loss of O⁻ from CrO2Cl on gas-phase electron attachment to leave neutral CrOCl by B2GP-PLYP-D3(BJ)//ωB97X-D3(BJ) (remark: not checked against measurements; spin-contaminated) => thermochemical threshold energy at 0 K 2.31 eV